Calculated properties

hybrid DFT (HSE06) run on Ac2S2Te (P-3m1), (11-20) surface, 7.3 Å film finished: ⟨d_NN⟩ = 2.967 Å, separation of the film's two opposite outermost atomic planes = 5.019 Å, shortest nearest-neighbor distance = 2.798 Å
hybrid DFT (HSE06) run on YCu4P2 (001) surface (No. 136), 3.7 Å thick layer finished: work function Φ = 3.30 eV